formula & space group & functional & lowest zone-centre optic mode frequency (negative when imaginary) [cm⁻¹] \\
\hline
LuNiP & F-43m, cubic & PBE & 202.8 \\
CoCu$_3$ & Cmmm, orthorhombic & PET-OMat-S (machine-learned potential) & -63.03 \\
MgCuSbBr & P4/mmm, tetragonal & LDA & -53.61 \\
cubic barium silicide & P4$_1$32, cubic & PBEsol & 53.52 \\